Calculated properties

[HSE06] wurtzite ZnO, Ir_Zn defect, charge +2, spin 1/2, about Cs symmetry, nucleus: Zn with 4 O at 1.94 to 2.01 Å, 3.5 Å from the atom with the most spin, mean of 2 alike (remark: sensitive to the k-mesh; the isotropic part lacks core polarization): a_iso(⁶⁷Zn) = 10.3 MHz, ⁶⁷Zn anisotropic hyperfine constant b (A∥ = a + 2b) = 1.60 MHz
[ωB97M-V/SMD//B3LYP-D4 with no outer waters] aqueous [Ca(C2H7O7P2)(H2O)5]⁺, distorted pentagonal bipyramidal, singlet, ligand bound by 2 phosphoryl O, protonated at alcohol O and phosphoryl O ×3; ligand, in any protonation state: 1-hydroxyethane-1,1-diphosphonate: WBO(Ca–O, ligand phosphoryl) = 0.07, Wiberg bond order between Ca and coordinated water = 0.06